Nb2Fe (I4/mcm) / WC / electronic DOS in a window of about ±0.4 eV centered on the Fermi energy: 1.179 states/eV per atom
manganese aluminum (MnAl) (Pm-3m, cubic), Be substitutional on Al (Be_Al), 1/16 substitution / vdW-DF-cx / electronic DOS in a window of about ±0.4 eV centered on the Fermi energy: 1.132 states/eV per atom / degree of spin polarisation around EF: -53.14 % / net spin magnetic moment per cell: 33.03 Bohr magnetons / highest spin magnetic moment among all atomic sites: 2.200 Bohr magnetons
Ti2Pt3Ni3 (Pmmm, orthorhombic), Hf substitutional on Ti (Hf_Ti), 1/8 substitution / HSE03 / electronic DOS in a window of about ±0.4 eV centered on the Fermi energy: 0.334 states/eV per atom
Ca4GaP (P4/mmm, tetragonal), neutral P self-interstitial (P_i), 24 atoms per supercell / r²SCAN / electronic DOS in a window of about ±0.4 eV centered on the Fermi energy: 0.364 states/eV per atom
GaAlAsSb (Pmm2), neutral Ga vacancy (site 1 of 3), 24-atom cell / mBEEF / electronic DOS in a window of about ±0.4 eV centered on the Fermi energy: 0.377 states/eV per atom
CoNi3Cu10 (C2, monoclinic) / HSE06 / electronic DOS in a window of about ±0.4 eV centered on the Fermi energy: 0.303 states/eV per atom / degree of spin polarisation around EF: -5.46 % / highest spin magnetic moment among all atomic sites: 1.980 Bohr magnetons
TiNb2V2B6 (Cmmm, orthorhombic) / PBEsol / electronic DOS in a window of about ±0.4 eV centered on the Fermi energy: 0.261 states/eV per atom
Pd2In3 (P-3m1) / HISS / electronic DOS in a window of about ±0.4 eV centered on the Fermi energy: 0.224 states/eV per atom
Hf2NiSi2 (P4/mbm, tetragonal) / BEEF-vdW / electronic DOS in a window of about ±0.4 eV centered on the Fermi energy: 0.385 states/eV per atom
TaV2Si6 (C222, orthorhombic), neutral vanadium vacancy defect (Va_V), 36 atoms per supercell / r²SCAN+SOC / electronic DOS in a window of about ±0.4 eV centered on the Fermi energy: 0.357 states/eV per atom
Ca2Mg5As3N2 (I4/mmm, tetragonal), neutral Ca vacancy defect (v_Ca), 24 atoms per supercell / PBEsol / electronic DOS in a window of about ±0.4 eV centered on the Fermi energy: 0.581 states/eV per atom
Ti2V2GeSi (P4mm, tetragonal), neutral Ge on the Ti site (Ge_Ti) (next to 4 Ge and 1 Si), 24 atoms per supercell / HSE06 / electronic DOS in a window of about ±0.4 eV centered on the Fermi energy: 0.447 states/eV per atom